Q: What does r²SCAN+rVV10//rev-vdW-DF2 give for the reaction Ru(C6H6)(tmm)(g) + 4 CH3CH2OH(g) → Ru(s) + 4 CH3CHO(g) + 5 C2H4(g) (tmm: trimethylenemethane) (remark: this method missed its lab check, putting depositions too far uphill)?
A: The electronic reaction energy is 3.57 eV, the reaction free energy with each gas at 1 bar (200 °C) is -0.39 eV, the reaction free energy with each gas at 1 bar (300 °C) is -1.10 eV and the reaction free energy with each gas at 1 bar (400 °C) is -1.80 eV.

Task: estimate the rev-vdW-DF2 result for the reaction MoH2(EtCp)2(g) + 28/3 O3(g) → Mo(s) + 14 CO2(g) + 10 H2(g) (remark: this method missed its lab check, putting depositions too far uphill).
Answer: electronic reaction energy -66.36 eV, reaction free energy with each gas at 1 bar (200 °C) -75.87 eV, reaction free energy with each gas at 1 bar (300 °C) -77.59 eV and reaction free energy with each gas at 1 bar (400 °C) -79.32 eV